r²SCAN+rVV10 run on bare NiAl(110), surface Ni atom (bonded to 6 Al and 4 Ni, and to Ga of the adsorbate; 0.2 Å below the adsorbate-free surface's top heavy atom; one of 2 alike) beside reacted GaEt3 (split into C4H10Ga (on Al and Ni) and C2H5 (on Al and Ni)), coverage 1.08 per nm² (remark: other products may be lower) finished: minimum Ni–Al bond length = 2.39 Å, distance from Ni to its farthest bonded Al neighbor = 2.50 Å, minimum bond distance r_min(Ni–Ni) = 2.75 Å, largest bonded Ni–Ni distance = 2.93 Å, interatomic distance of the Ni-Ga bond (substrate to adsorbate) = 2.51 Å